Simulation summary

(101) surface of α-cristobalite SiO2 with 4.9 Q³ silanols/nm², band of the torsion of OH bonded to Hf (one mode per cell) at the reacting site before the step Hf-O-H* + SiCl4 → Hf-O-SiCl3* + HCl (earlier: HfCl4 binds at O-H and loses Cl as HCl, then H2O replaces the grafted group's Cl with OH, releasing HCl (three times)), 1.6 nm² cell | rev-vdW-DF2 (remark: not checked against measurements; less sure, as it couples to atoms that were held) | IR intensity per cell with the field normal to the surface 18 km/mol
otherwise H-covered Si(110), band of the rock of SiH2 bonded to Cl and Ge (one mode per cell) at the reacting site after the step SiH2Cl2(g) → SiH2Cl* + Cl* (at two bonded surface atoms (bare Ge and bare Ge)), 1.3 nm² cell | rev-vdW-DF2 (remark: not checked against measurements; the product may have lower forms) | IR intensity per cell with the field normal to the surface 0.4 km/mol
(0001)-oriented α-Al2O3 with a hydroxylated surface (15.3 bridging OH sites/nm²), band of the O-H stretch of hydrogen-bonded OH bonded to two Al (one mode per cell) at the reacting site after the step O-H* + O-HfCl3* → (O)2HfCl2* + HCl (earlier: HfCl4 binds at O-H and loses Cl as HCl), 1.4 nm² cell | PBEsol (remark: not checked against measurements; the product may have lower forms) | IR intensity per cell with the field normal to the surface 0.3 km/mol
β-Si3N4(0001) with 6.0 Cl and 6.0 NH per nm², band of the bend of NH bonded to two Si (mixed with the antisymmetric Si-N stretch of NH bonded to two Si; 9 modes per cell), 1.5 nm² cell | PBEsol (remark: not checked against measurements; rough, from few k-points) | in-plane IR intensity per cell (x + y) 3600 km/mol
4H-SiC(0001) surface with each topmost Si atom terminated by one OH group, band of the Si-O stretch of OH bonded to Si (mixed with the motion of the slab's own bonds; the higher in wavenumber of 2 such; one mode per cell), 1.0 nm² cell | PBEsol (remark: not checked against measurements; an idealized termination; rough, from few k-points) | in-plane IR intensity per cell (x + y) 42 km/mol
W(110) with no preadsorbed species, band of the in-plane vibration of H bonded to three W (mixed with the up-and-down vibration of H bonded to three W; the higher in wavenumber of 2 such; 2 modes per cell) at the reacting site after the step H2 → H* + H* (H2 dissociates at a bond to H), 1.1 nm² cell | r²SCAN+rVV10 (remark: not checked against measurements; the product may have lower forms) | IR intensity per cell with the field normal to the surface 0.0 km/mol
otherwise adsorbate-free Ge(001)(2×1), band of the Ge-H stretch of GeH bonded to three Ge (one mode per cell) at the reacting site before the step I* + H* → HI(g) (at facing atoms of two dimer rows (Ge-I and Ge-H)), 2.6 nm² cell | r²SCAN+rVV10 (remark: not checked against measurements; this method's intensities are noisy on Si and Ge, and weak ones by twofold or more) | IR intensity per cell with the field normal to the surface 16 km/mol
hydroxylated monoclinic HfO2(-111), with 2.3 terminal OH and 2.3 bridging OH per nm², band of the antisymmetric C-H stretch of CH3 bonded to N (the lower in wavenumber of 2 such; one mode per cell) at the reacting site after the step O-H* + SiMe2(NMe2)2 → O-SiMe2(NMe2)* + HNMe2, 1.3 nm² cell | PBEsol (remark: not checked against measurements; the product may have lower forms; rough, from few k-points) | in-plane IR intensity per cell (x + y) 10 km/mol
saturated AlN(10-10) with one Al–NH2 bond per topmost Al and one N–H bond per topmost N, band of the bend of NH bonded to Al and Hf (the higher in wavenumber of 2 such; one mode per cell) at the reacting site after the step N-H* + HfCl4 → N-HfCl3* + HCl, 0.9 nm² cell | PBEsol (remark: not checked against measurements; the product may have lower forms) | IR intensity per cell with the field normal to the surface 51 km/mol